Within transition-state theory on r²SCAN+rVV10, MoCl5 adsorbed on a full inhibitor layer of acetylacetone (enol) (bound by Hacac + OH* → C5H7O2* + H2O; 2.8 per nm²) on wurtzite-structure (B4) CoO(0001) with 5.7 bridging OH per nm², standing in for the native oxide of cobalt (simulation cell cross-section 1.40 nm²) (remark: not checked against measurements; a surface atom is drawn up, over an unknown barrier; with estimated vibrations) is found to have an Arrhenius parameter Ea of molecular desorption at 400 °C of 3.32 eV, a log10(ν_des / s⁻¹) for desorption of the intact molecule at 400 °C of 17.7, a log10 of the molecular desorption rate constant in s⁻¹ at 250 °C of -14.3, a log10 of the molecular desorption rate constant in s⁻¹ at 400 °C of -7.1 and a log10 of the molecular desorption rate constant in s⁻¹ at 550 °C of -2.6. Within harmonic transition-state theory on RPBE//rev-vdW-DF2, *SiH(CH3)3 → *Si(CH3)3 + *H over W(110) (remark: it probably has a faster way to split; no saddle was found on the path; a reactant or product has no intact minimum) is found to have a lg(k_rev/s⁻¹) at 300 °C, site-normalised, unit coverages of 8.6. Within PBE0-D3(BJ)//ωB97X-D3(BJ), the vapor-phase elimination of atomic Br from BiBr3 to give BiBr2 (remark: not checked against measurements) is found to have a bond strength (BDE, 0 K) of 2.59 eV. the F-for-O substitution in amorphous In-Ga oxide with 3 In to every 1 Ga (on a threefold-coordinated O site with In neighbors at 2.14, 2.19 and 2.28 Å in the pristine host) was studied in HISS (remark: a learned potential made the glass; not checked against measurements; one site in one model), where its O-vacancy filling reaction energy vs. ½F2 (q_empty = 0, q_filled = +1, EF at CBM, favorable below zero) equals -4.96 eV and its O-vacancy filling reaction energy vs. ½F2 (q_empty = +2, q_filled = +1, EF at CBM, favorable below zero) equals -5.27 eV. gas-phase H2 activation by Fe(CO)4 through oxidative addition to yield FeH2(CO)4 was studied in transition-state theory with Eckart tunneling on ωB97M-V//ωB97X-D3(BJ) (remark: this method missed its lab check on rates; in ωB97M-V at 300 °C it's limited by collisions, so only an upper bound; needs a change of spin, so may be far slower; overstated, as the saddle lies below the reactants; may be far slower at low pressure), where its log10 of the high-pressure-limit rate constant (cm³ molecule⁻¹ s⁻¹) for the singlet pathway at 100 °C equals -8.8, its log10 of the high-pressure-limit rate constant (cm³ molecule⁻¹ s⁻¹) for the singlet pathway at 200 °C equals -8.8, its log10 of the high-pressure-limit rate constant (cm³ molecule⁻¹ s⁻¹) for the singlet pathway at 300 °C equals -8.9 and its log10 of the high-pressure-limit rate constant (cm³ molecule⁻¹ s⁻¹) for the singlet pathway at 400 °C equals -9.3. Within r²SCAN+rVV10 on rev-vdW-DF2 geometries, an ordered monolayer of the thiol C10H5F17S (R-SH → RS* + H*, R = 1H,1H,2H,2H-perfluorodecyl, H* on a surface anion) on bare monoclinic HfO2(001) substrate (remark: not checked against measurements; a small difference, which magnifies errors) is found to have an energy change per molecule added on taking the packing density from 1.90 to 2.53 per nm² (negative if energy is released) of -2.3 eV and an energy change per molecule added on taking the packing density from 2.53 to 3.79 per nm² (negative if energy is released) of -2.5 eV. hydrogen at an interstitial site near the junction of monoclinic-phase ZrO2(001) and amorphous SiO2 (in monoclinic-phase ZrO2 at 4.7 Å from interface 1, the +1 state bonding to 1 O and the -1 state to 3 Zr) was studied in TASK (remark: one site in one model; the same calculation in HSE06 missed its lab check), where its E(+1/-1) − Ev, m-ZrO2 equals 3.51 eV. The reaction [C2H3O2]* + Ru(C6H6)(chd) → [C2H3O2]Ru(C6H6)* + chd (Ru(C6H6)(chd) = (benzene)(1,3-cyclohexadiene)ruthenium) at a full inhibitor layer of acetic acid (bound by AcOH + OH* → C2H3O2* + H2O; 3.4 per nm²) on amorphous SiO2 with 4.1 OH/nm² (simulation cell cross-section 1.45 nm²) was studied in HSE06-D3(BJ)//r²SCAN+rVV10 (remark: not checked against measurements; one patch of a glass that a learned potential made; the slab has a lower form), where its overall reaction energy, separated reactants to separated products equals 2.83 eV. The reaction RuCp2 → C10H9Ru* + H* (by C-H scission, with the H going to the surface's N; RuCp2 = bis(cyclopentadienyl)ruthenium) at a full inhibitor layer of trimethoxy(propyl)silane (bound by Si(nPr)(OMe)3 → SiC5H13O2* + CH3O*; 1.7 per nm²), less one molecule per cell, on pristine TiN(100) (lateral cell area 1.78 nm², under 10 Pa of gas) was studied in transition-state theory on rev-vdW-DF2//r²SCAN+rVV10 (remark: not checked against measurements; the product can fall back, so it assumes a further step that takes 1 s; with estimated vibrations), where its log10 of the net rate per site in s⁻¹ at 150 °C, ignoring competing reactions equals -13.0, its log10 of the net rate per site in s⁻¹ at 250 °C, ignoring competing reactions equals -12.9 and its log10 of the net rate per site in s⁻¹ at 350 °C, ignoring competing reactions equals -12.7. layered hexagonal (held flat) Al0.75Sc0.25N with Y on 16.7% of the cation sites (clamped to the wurtzite phase's (0001) plane at -3% biaxial strain, one quasi-random Al28Sc12Y8N48 cell) was studied in r²SCAN+rVV10 (remark: not checked against measurements), where its total energy difference with respect to the wurtzite-phase film equals 422.0 meV per formula unit. Within DFT-PBEsol, vacancy-compensated Dy-doped Pca2₁ HfO2, Dy on 6.25% of cation sites and vacancies on 1.56% of O sites (stress-free cell, one SQS of composition Hf30Dy2O63, uniform +P to -P reversal, polar ↔ spacer layers) (remark: the same calculation in r2SCAN+rVV10 missed its lab check; another path to the same state is lower; real films switch at far lower fields) is found to have an intrinsic Ec from the steepest slope of the path (forward) of 16.4 MV/cm and a theoretical intrinsic coercivity from the steepest slope of the polarization-reversal path, backward of 14.0 MV/cm. Anti-site disordering in dinickel silicide (Ni2Si) (Pnma) (degree of long-range order η = 0.51, 1 for perfect order, 0 for a random alloy) was studied in DFT-PBEsol (remark: the lattice partly rebuilt itself on relaxing; a cell changed shape, which a film might not allow), where its g(EF), electronic density of states per atom at the Fermi level equals 0.59 states/(eV atom) and its total energy per atom referenced to the perfect lattice equals 0.206 eV/atom. A surface Si atom (bonded to 2 Si and 4 Ti, and to S of the adsorbate; 0.2 Å above the adsorbate-free surface's top heavy atom) beside reacted SF6 (split into F3S (on Si) and 3 × F (on Ti)) on bare C54-TiSi2(001) (coverage 0.64 per nm²) was studied in r²SCAN on r²SCAN+rVV10 geometries (remark: the thin slab distorts; the surface is metastable, as it has a lower form; other products may be lower), where its Si Bader charge (ground state) equals -0.26 e and its Q_Bader of Si (final state, incl. core-hole charge) equals -0.85 e. shandite-type Pd3Tl2S2 (at the r2SCAN equilibrium geometry) was studied in HSE06 + Boltzmann transport with a constant mean free path (remark: the same calculation in r2SCAN missed its lab check), where its 1/(e·abs(mean RH)) at 295 K equals 0.900 ×10²² cm⁻³ and its Hall mobility at 295 K normalized to a 1 nm mean free path equals 2.64 cm² V⁻¹ s⁻¹. Sr3Hg2 (P4/mbm) (r2SCAN structure) was studied in LAK (remark: a lower, magnetic state may exist), where its a-axis ρ₀λ figure of merit in the constant-mean-free-path approximation equals 26.7 ×10⁻¹⁶ Ω m², its product of bulk resistivity and electron mean free path for current along c, with constant mean free path equals 17.5 ×10⁻¹⁶ Ω m² and its product of bulk resistivity and electron mean free path ρ0λ (constant λ, conductivity averaged over directions) equals 22.7 ×10⁻¹⁶ Ω m². Within rev-vdW-DF2//r²SCAN+rVV10, GaMe3 adsorbed on bare α-Al2O3(0001) (molecularly adsorbed at 0.73 per nm²) (remark: not checked against measurements; at best metastable, as a reacted form is lower in r2SCAN+rVV10) is found to have an adsorption energy (negative if bound) of -1.49 eV. Within DFT-r2SCAN, Lu-doped wurtzite Ga0.75Sc0.25N with Lu on 4.17% of cation sites (stress-free, one Ga34Sc12Lu2N48 SQS, homogeneous ferroelectric reversal along the path through the layered-hexagonal nonpolar reference) (remark: not checked against measurements) is found to have a polarization switching barrier of 251.1 meV per formula unit, a total energy change on polarization reversal with the dopant configuration frozen of 3.5 meV per formula unit and a c-axis spontaneous polarization, half the polarization change on switching of 118.1 μC/cm². the reaction TaH(Cp)* → TaH* + (Cp)* on Si-terminated TaSi2(10-12) was studied in r²SCAN+rVV10//rev-vdW-DF2 (remark: the same calculation in rev-vdW-DF2 missed its lab check), where its reaction barrier measured from the adsorbed reactant equals 3.20 eV. Within r²SCAN+rVV10, O2 adsorbed on β-Si3N4(0001) with 6.0 NH2 and 6.0 NH per nm² (coverage 0.67 per nm², intact) is found to have a slab deformation energy of 0.00 eV, a ΔE_def of the adsorbate of 0.00 eV, an interaction energy of the deformed adsorbate and surface of -0.13 eV, a dispersion component of the adsorption energy from the nonlocal correlation functional of -0.09 eV, a ΔE_ZPE on adsorption of 0.01 eV and a maximum adsorbate vibrational wavenumber (harmonic approximation) of 1615 cm^-1. Within r²SCAN+rVV10, wurtzite AlN co-doped with Ca (16.7% of cation sites) and Ti (16.7% of cation sites) (stress-free, one Al32Ca8Ti8N48 SQS, homogeneous ferroelectric reversal along the path through the layered-hexagonal nonpolar reference) is found to have an average anion displacement during polarization switching, measured against the cations of 1.139 Å and a path-averaged dynamical charge of the anion of -3.04 e. the bcc W(110) / 7 atomic planes of bcc Mo(110) / bcc W(110) junction (listed from the bottom up, strained by up to 0.4%, close-packed rows parallel) was studied in DFT-r2SCAN (remark: an idealized interface), where its interfacial separation between Mo and the underlying W equals 2.23 Å and its W–Mo distance of closest approach between the Mo interlayer and the W beneath it equals 2.73 Å. Within r²SCAN on r²SCAN+rVV10 geometries, a T-phase (P42/nmc) ZrO2 (110) film with 8 layers of metal ions and vacuum on both sides (indexed in a 3.6 × 3.6 × 5.2 Å basis, double-sided H2O adsorption, 2 per side per 26 Å² cell) (remark: the same calculation in r2SCAN+rVV10 missed its lab check) is found to have a surface energy (mean of both faces, relative to the crystal and free H2O at 0 K) of -0.26 J m⁻² and an energy of adsorption on the initially bare film, per H2O (negative when energetically favoured) of -1.677 eV. Within RPBE//r²SCAN+rVV10, the etch step (*Si)3Si• + CF4(g) → (*Si)3SiF + CF3(g) (the dangling bond taking F from CF4) on slab of Si(111) whose top-layer atoms are each capped with one H (supercell cross-section 1.15 nm²) (remark: not checked against measurements) is found to have an initial-state adsorption energy Ead (negative for binding) of 0.08 eV, an overall reaction energy (isolated reactants to isolated products) of -0.30 eV, a ΔE (separated reactants → adsorbed products) of -0.18 eV and an E_des of the gaseous product of -0.12 eV. Within rev-vdW-DF2 with spin-orbit coupling, an 8-layer stack of H-MoTe2 in AbA BcB CaC AbA BcB CaC AbA BcB stacking (sites lettered from the bottom, anions in capitals) (remark: not checked against measurements) is found to have a projected weight of the lowest-energy conduction band state on layer 3 from the bottom of 22 %, a projected weight of the lowest-energy conduction band state on layer 4 from the bottom of 7 %, a projected weight of the lowest-energy conduction band state on layer 5 from the bottom of 2 %, a projected weight of the lowest-energy conduction band state on layer 6 from the bottom of 0.00 %, a projected weight of the lowest-energy conduction band state on layer 7 from the bottom of 0.00 % and a projected weight of the lowest-energy conduction band state on layer 8 from the bottom of 0.00 %. Within DFT-r2SCAN, Y-doped wurtzite GaN with Y on 16.7% of cation sites ((0001) film, 0% epitaxial strain, one Ga40Y8N48 SQS supercell) (remark: the same calculation in r2SCAN+rVV10 missed its lab check) is found to have an ε∞,⊥ of 5.74 and an εzz^∞ (z ∥ c) of 5.84. Within transition-state theory with Eckart tunneling on PW6B95-D3(BJ)//ωB97X-D3(BJ) (ωB97X-V for some structures), the gas-phase protolysis Ni(acac)2 + HCl → Ni(acac)Cl + Hacac (Hacac: acetylacetone (enol), acac: acetylacetonate) (remark: the same calculation in ωB97M-V missed its lab check on rates; a ground state's spin is unsure; overstated, as the saddle lies below the reactants) is found to have a log10 k_HPL at 100 °C (k in cm³/molecule/s) of -12.2, a log10 k_HPL at 200 °C (k in cm³/molecule/s) of -12.4, a log10 k_HPL at 300 °C (k in cm³/molecule/s) of -12.6 and a log10 k_HPL at 400 °C (k in cm³/molecule/s) of -12.6. A metal with a share of the trapped electrons at interstitial H (charge -1; with two electrons trapped on metals) in amorphous indium gallium zinc oxide with an atomic ratio of In:Ga:Zn = 3:1:1 was studied in HSE06 on r²SCAN geometries (remark: such values missed their lab check, which had only other elements; a learned potential made the glass; most sites may ionize in a larger cell; most sites include a lasting rearrangement of the glass; most sites are probably less stable than at charge +1), where its average absolute ¹¹⁵In quadrupole coupling constant C_Q over 17 sites occupied by In equals 294 MHz, its min. absolute ¹¹⁵In QCC (C_Q, 17 In sites) equals 140 MHz, its max abs(C_Q) for ¹¹⁵In over 17 sites where that atom is In equals 476 MHz, its SD (1σ) of abs(C_Q) for ¹¹⁵In over 17 In sites equals 107 MHz, its mean abs(C_Q) of ¹¹⁵In bonded to 3 O (4 sites) equals 366 MHz and its mean abs(C_Q) of ¹¹⁵In bonded to 4 O (8 sites) equals 322 MHz. Within ωB97M-V//ωB97X-D3(BJ), the gas-phase dissociation GeF2Cl2⁺ → GeFCl2 + F⁺ (remark: not checked against measurements) is found to have a dissociation energy at 0 K of 10.47 eV. Within DFT-r2SCAN, an H atom (neighbours Zn at 1.74 Å (which has 3 O), Zn at 1.76 Å (4 O); nearest O at 2.39 and 2.49 Å) with the most spin in its sphere at interstitial H (charge 0; as H on metal; nearest metals Zn at 1.7 Å, Zn at 1.8 Å, In at 3.0 Å, Zn at 3.1 Å and Ga at 3.5 Å) in amorphous InGaZnO4 of low density (5.24 g/cm³) (remark: a learned potential made the glass; the structure isn't a minimum in HSE06; this form is never the stable one in HSE06) is found to have an integrated s spin density within the atom's PAW sphere of 0.188 electrons. Within HSE06 on r²SCAN geometries, an O atom (neighbours In at 2.05 Å (which has 3 O), In at 2.08 Å (6 O), In at 2.15 Å (5 O); 4.97 Å from the defect) at an O vacancy holding one H (charge 0; as H on metal; the missing O was bonded to 3 In; nearest metals In at 2.1 Å, In at 2.1 Å, In at 3.1 Å, In at 3.7 Å and Ga at 3.7 Å) in amorphous In-Ga-Zn oxide (In:Ga:Zn = 10:1:1) (remark: a learned potential made the glass; it may ionize in a larger cell; this form is never the stable one in HSE06) is found to have an integrated s spin density within the atom's PAW sphere of 0.008 electrons and an α minus β p-electron population in the atom's PAW sphere of 0.037 electrons. the gas-phase dissociation C5Me5 → C10H14 (SMILES C=C1C(C)=C(C)C(C)=C1C) + H (parent molecule: pentamethylcyclopentadienyl radical) was studied in CCSD(T)//ωB97X-D3(BJ) (remark: not checked against measurements), where its bond strength (BDE, 0 K) equals 2.07 eV. Within ωB97M-V//ωB97X-D3(BJ), the gas-phase ion-pair formation e⁻ + CH2NHMe → CH3NHCH⁺ + H⁻ + e⁻ (parent molecule: methylaminomethyl radical) (remark: not checked against measurements) is found to have a minimum energy thermochemically required for the reaction at 0 K of 10.07 eV.